First-principles data

Ni4AuGa3 (Cmmm) by r²SCAN => ρ 10.66 g/cm³, E_compound − E_competing phases 53 meV per atom, cohesive energy (E_coh) 4.10 eV/atom, total DOS at the Fermi energy 0.55 per eV per atom
MgGaBr3 (Pnma) by r²SCAN => net magnetic moment μ 0.0 μ_B/atom
(NH4)3MgZn4Ga2F15 (C2) by HSEsol => atomic volume 9 Å3/atom
Lu2BiO3Cl3 (P2_1/m) by PBE0 => calculated min. direct gap 6.31 eV, ρ 6.46 g/cm³
Rb2Te3 (Cmc2_1) by r2SCAN+rVV10 => enthalpy of formation -0.9 eV/atom
CdAs2O6 (P-31m) by r2SCAN+rVV10 => electron effective mass 0.29 m_0
W4ReB2P (I4/mcm), (103) surface by r²SCAN => γ_surf 2.5 J/m2
Mg2NiZn3(10-11) (R-3m) by r²SCAN => H2 adsorption energy ΔE_ads in the molecular state from r2SCAN -0.38 eV
BaIrGe3 (Cmcm) by r²SCAN => shear modulus μ 38 GPa, E 97 GPa
KAlTa4Te4 (C222) by r2SCAN+rVV10 (remark: without spin-orbit coupling) => calculated energy gap 0.0 eV
Nb2OsAl3 (P6_3/mmc) by LDA => shear modulus μ 103 GPa, E 263 GPa
Sr2ScNbO6 (P21/c) by HSE => calculated min. direct gap 4.66 eV, calculated electronic band gap Eg with SOC included 4.62 eV, ρ 5.22 g/cm³, E_compound − E_competing phases -52 meV per atom
Y3C2 (P-3m1) by r2SCAN+rVV10 => enthalpy of formation -0.4 eV/atom
MgTi2N3 (C2/m) by r²SCAN => net magnetic moment μ 0.0 μ_B/atom
Mg13InTe7Se7(1 1 1) (P1) by r²SCAN (remark: may be polar) => γ_surf 0.5 J/m2
Li2ZnGeSe2S2 (Pmn21) by r2SCAN+rVV10 => K0 43 GPa